First-principles data

[WC] NbVW [P3m1, no. 156]: density of states within about 0.2 eV of the Fermi level = 1.137 states/eV per atom, mean Fermi velocity = 3.737 10⁵ m/s
[HSE06 hybrid DFT] Au3Zn [I4/mmm, no. 139]: lowest optical phonon at the zone centre (negative if imaginary) = 58.27 cm⁻¹
[r2SCAN meta-GGA] Cd2HgZn2Te5 [R3m]: lowest optical phonon at the zone centre (negative if imaginary) = 19.87 cm⁻¹, lattice thermal conductivity across the c axis at 300 K = 2.458 W/(m K)
[PET-OMAD-S (machine-learned potential)] HfTiLi [P4/nmm, no. 129]: lowest optical phonon at the zone centre (negative if imaginary) = 56.95 cm⁻¹